According to at 0 K, r²SCAN, W3O6(BO3)2 (space group P31m) has a largest component of the clamped Pockels tensor of 18.91 pm/V, a clamped n³r along the optimal direction of 126.6 pm/V and a maximum clamped n³r/ε (ε along the applied field) of 16.21 pm/V.